DFT results

crystal	case	theory	remark	result
amorphous SiO2 with 4.1 OH per nm²	reaction O-H* + O-P(NMe2)2* → (O)2P(NMe2)* + HNMe2 (later ligand exchange; following O-H* + P(NMe2)3 → O-P(NMe2)2* + HNMe2; the grafted P is bonded to one O of the surface), 1.45 nm² cell	transition-state theory on HSE06-D3(BJ)//r2SCAN+rVV10 with a ωB97M-V cluster correction	r2SCAN+rVV10 missed its lab check on barriers; a lower path may exist; one patch of a glass that a learned potential made	log_10 of the elementary rate constant k in s⁻¹ for passage over the barrier at T = 100 °C -4.1; log_10 of the elementary rate constant k in s⁻¹ for passage over the barrier at T = 200 °C -0.3; log_10 of the elementary rate constant k in s⁻¹ for passage over the barrier at T = 300 °C 2.2; log_10 of the elementary rate constant k in s⁻¹ for passage over the barrier at T = 400 °C 3.9
amorphous Si3N4 terminated with 4.3 F atoms and 4.3 NH groups per nm²	etch step (*N)SiF3 + HF(g) + H2O(g) → *NH + H2O(g) + SiF4(g) (HF breaking the last Si-N back bond, with H2O as the proton's relay; once the site has reacted with 2 HF), Si site with initial Si-F bond lengths of 1.57, 1.57 and 1.58 Å and Si-N of 1.68 Å, cleavage of the 1.68 Å bond, 1.16 nm² surface cell	transition-state theory on HSE06-D3(BJ)//r2SCAN+rVV10	r2SCAN+rVV10 missed its lab check on barriers; a higher saddle may lie on the way; its edge-sharing tetrahedra may be unusually reactive; one patch of a glass that a learned potential made; one site of one small amorphous model; the reference surface relaxed to a lower form; the surface is metastable, as it has a lower form	log10 of the elementary-step rate constant in s⁻¹ from the adsorbed state at T = 25 °C -8.5; log10 of the elementary-step rate constant in s⁻¹ from the adsorbed state at T = 250 °C -0.7; log10 of the elementary-step rate constant in s⁻¹ from the adsorbed state at T = 600 °C 3.4
H/Ge(001)-(2×1), H-covered everywhere but the reaction site	reaction SiCl3* + H* → SiCl2* + HCl(g) (elimination from an adsorbed fragment; the group's Cl leaves with the other site's H, and its Si atom bonds to that site) at neighbouring atoms of two dimers in one row (Ge-SiCl3 and Ge-H), 2.56 nm² surface cell	transition-state theory on HSE06-D3(BJ)//r2SCAN+rVV10	not checked against measurements	log10 of the rate coefficient for crossing the barrier, in s⁻¹, at 300 °C -11.2; log10 of the rate coefficient for crossing the barrier, in s⁻¹, at 400 °C -7.4; log10 of the rate coefficient for crossing the barrier, in s⁻¹, at 500 °C -4.7
otherwise clean Si0.5Ge0.5(001)(2×1) of an unrelaxed epilayer lattice-locked to silicon, −2.0% biaxial strain	reaction SbH* → Sb* + H* (decomposition of an adsorbed fragment; the group's H moves to a surface Si atom that is two bonds from its site) bridging the two atoms of one dimer (Si and Si), 2.36 nm² surface cell	transition-state theory on r2SCAN+rVV10	this method missed its lab check on barriers; one random arrangement of the alloy	log10 of the rate coefficient for crossing the barrier, in s⁻¹, at 400 °C 10.5; log10 of the rate coefficient for crossing the barrier, in s⁻¹, at 600 °C 11.0; log10 of the rate coefficient for crossing the barrier, in s⁻¹, at 800 °C 11.3; log10 of the rate coefficient for crossing the barrier, in s⁻¹, at 1000 °C 11.5